| Compound | Case | Theory | Remark | Net Si growth per cycle (400 °C) [atoms/nm²] | Net Ta growth per cycle (400 °C) [atoms/nm²] |
|---|---|---|---|---|---|
| thermal ALD of TaSi2 on Si-terminated TaSi2(10-12) from Ta((CH3)3CN)(N(CH3)2)3, then SiHCl3, then H2 | doses: 10 Pa for 2 s then 100 Pa for 10 s then 100 Pa for 10 s, with 5 s purges | a mean-field microkinetic model on rev-vdW-DF2 (worse than guessing on published processes) | this model missed its lab check; growth from the precursor alone may be false; the model has no sink for the precursor's carbon, so any that stays limits growth; saturation is unsure, as dense layers rebuild the surface; etching, with solid TaN favoured; that may be false, as this functional puts deposition too far uphill | -3.1 | -1.5 |